{"formula": "galena (lead(II) sulfide)", "case": "O in an interstitial position", "xc": "DD-RSH-CAM", "remark": "a lower state may be missing; spin-orbit coupling matters here, and is left out; this method missed its lab check", "(0/2-) charge transition level above the VBM [eV]": 0.26, "(0/2-) charge transition level below the CBM [eV]": 0.33}